Task: estimate the HSE06 result for monoclinic Cu$_{2}$ZnSnSe$_{3}$S in Cm, no. 8.
Answer: ΔE$_{f}$ -0.54 eV/atom

Q: What does LDA give for monoclinic BaAs$_{2}$Sb in C2/m, no. 12?
A: The ΔE$_{f}$ is -0.57 eV/atom.